Crystal	Case	Method	Remark	⁷¹Ga QCC (C_Q) [MHz]
a-InGaZnO4 cooled at a rate of 270 × 10¹² K/s	Ga atom (bonded to 4 O at 1.84 to 1.85 Å) (the higher in coupling of 2 such), melt-quench model no. 6, without defects	r2SCAN with semicore states	such values missed their lab check; a learned potential made the glass	20.8
a-Ga2O3	Ga atom (bonded to 4 O; 3.52 Å from the defect) at an O vacancy holding one H (charge +1; as H on metal; the missing O was bonded to 3 Ga; nearest metals Ga at 1.7 Å, Ga at 1.9 Å, Ga at 2.5 Å, Ga at 3.1 Å and Ga at 3.5 Å)	LAK on r2SCAN geometries	such values missed their lab check; a learned potential made the glass	34.8